With HSE06 ΔSCF on r2SCAN+rVV10 geometries, we obtain for a Cl atom (in AlCl; bonded to Al) of the adsorbed product of the step O-H* + O-AlCl2* → (O)2AlCl* + HCl (earlier: AlCl3 monomer binds at O-H and loses Cl as HCl) on hydroxylated α-cristobalite SiO₂(101) (single silanols, 4.9 OH/nm²) (coverage 0.61 per nm²) (remark: its lab check passed, but had no case like this; the product may have lower forms) a core-level Cl 2p3/2 binding energy (from the vacuum level of the adsorbate-free surface, calibrated to one measured line) of 204.95 eV.